Calculated properties

compound	case	theory	result
first transition state in the aqueous cleavage of the Si-C bond of SiH-CH2 at a corner of the cage Si4(CH2)6, whose other corners bear H (a cluster model of SiC) by HF	3 further explicit waters, etchant at 1 mol/L, direct path with no adduct; at this point: 2 H transfers	B3LYP-D4/C-PCM	length of the Si–C bond to the leaving group 1.959 Å; imaginary-mode frequency ν$_i$ (magnitude) 249 cm^-1
intermediate of the gas-phase reaction CoCp2 + Si(OCH3)(OSiH3)3 → Co(CH3O)Cp + Si(OSiH3)3(cyclo[CHCHCHCHCH])	doublet, with both the old and the new bonds; second reactant: a molecular model of a methoxy group; surface modeled: silica	ωB97X-D3(BJ)	r_Si–C (bond formed during the reaction) 1.93 Å; MBO of the Si–C bond that forms in the reaction 0.87
the gas-phase protolysis SiCl(CH3)3 + CH3C(O)OH → SiCl(CH3)2(OC(CH3)(O)) + CH4	-	ωB97X-D3(BJ)	Si–C bond distance (reacting bond, first reactant) 1.86 Å; first-reactant Mayer bond order for the Si–C bond that undergoes reaction 1.15; atomic charge of Si in the first reactant from Hirshfeld population analysis 0.39 e; length of the reacting H–O bond in the second reactant 0.97 Å; Mayer bond order of the second reactant's reacting hydrogen–oxygen bond 0.95
Si(CH$_3$)$_2$(NH$_2$)$_2$ + NH$_3$ → Si(CH$_3$)(NH$_2$)$_3$ + CH$_4$ (gas-phase protonolysis)	-	ωB97X-D3(BJ)	Si–C bond distance (reacting bond, first reactant) 1.87 Å; first-reactant Mayer bond order for the Si–C bond that undergoes reaction 1.11; atomic charge of Si in the first reactant from Hirshfeld population analysis 0.43 e; length of the reacting H–N bond in the second reactant 1.01 Å; Mayer bond order of the second reactant's reacting hydrogen–nitrogen bond 1.00